Calculated properties

r2SCAN+U run on Fe3AlO6 in No. 155 finished: volume = 9.7 Å³ per atom
r²SCAN run on Mn2IrTe in No. 129 finished: strain at the best match to Fe(001) that keeps its symmetry = 1.5 %, smallest cell that fits Fe(001) within 2% = 16 Å², strain at the best simple match to Fe(001) = 1.5 %
r²SCAN run on BaCoO2 in No. 122 finished: net magnetic moment = 0.00 μB per atom
r²SCAN run on potassium dithioferrate (KFeS2) in No. 15 finished: formation energy = -1.04 eV per atom
r²SCAN run on Ca2Co15Br2 in No. 147 (remark: the magnetic order is undecided) finished: largest atomic moment = 1.95 μB, magnetisation = 1.01 T, size of the spin polarisation at Fermi level = 61 %, lead of parallel spins over the best other order = 0.0 meV per magnetic atom
r²SCAN run on lithium fluoride (LiF) in No. 194 finished: net magnetic moment = 0.00 μB per atom
r²SCAN run on strontium manganite (SrMnO3) in No. 221 finished: density = 5.81 g/cm³, energy above competing phases = 38 meV/atom, cohesive energy = 5.30 eV/atom
r²SCAN run on NaMn2GaO4 in No. 31 finished: smallest cell that fits Ni(001) within 2% = 121 Å², strain at the best simple match to Ni(001) = 13.9 %
r²SCAN run on PrMnSiH in No. 129 finished: strain at the best match to Fe(001) that keeps its symmetry = 0.8 %, smallest cell that fits Fe(001) within 2% = 16 Å², strain at the best simple match to Fe(001) that keeps its symmetry = 0.8 %, strain at the best simple match to Fe(001) = 0.8 %
r²SCAN run on Mn2BeAl in No. 225 finished: volume = 11.4 Å³ per atom
r²SCAN run on BaMgGeO4 in No. 82 finished: static dielectric constant = 8.9
r²SCAN run on YAlO3 in Pnma finished: computed band gap = 6.26 eV
PBE run on Ba2(BO3)I in No. 113 finished: formation energy = -2.53 eV per atom
PBE+U run on B1 manganese(II) oxide finished: largest atomic moment = 4.27 μB, magnetisation = 0.00 T, lead of parallel spins over the best other order = -64 meV per magnetic atom [experimental value: ordered moment 4.79 μB (for Mn)]
PBE run on Sr-122 (SrFe2As2) in No. 139 finished: net magnetic moment = 0.00 μB per atom
r²SCAN run on Co5Si2 in No. 12 finished: smallest cell that fits Si(111) within 2% = 116 Å², strain at the best simple match to Si(111) = 8.7 %
r²SCAN run on MnNiAl in No. 99 finished: strain at the best simple match to MgAl2O4(001) that keeps its symmetry = 2.2 %
r²SCAN run on Mn2NiTe in No. 67 finished: density = 6.04 g/cm³, cohesive energy = 3.63 eV/atom, states at Fermi level = 0.276 per eV per atom
r²SCAN run on Be4Co3S7 in No. 160 finished: computed band gap = 0.07 eV
r²SCAN run on Ba3Al2F12 in P-4m2 finished: net magnetic moment = 0.00 μB per atom
r²SCAN run on MnFe6PtN2 in No. 225 finished: density = 9.02 g/cm³, energy above competing phases = 97 meV/atom, cohesive energy = 4.79 eV/atom, states at Fermi level = 0.64 per eV per atom
r²SCAN run on Mg2NiCo2Se5 in No. 119 finished: computed band gap = 0.00 eV
r²SCAN run on CuCo3SnSe5 in No. 115 finished: largest atomic moment = 2.26 μB, magnetisation = 0.00 T, size of the spin polarisation at Fermi level = 0.0 %, lead of parallel spins over the best other order = -148 meV per magnetic atom
r2SCAN+U run on MnTi2Cl6 in No. 15 finished: formation energy = -1.73 eV per atom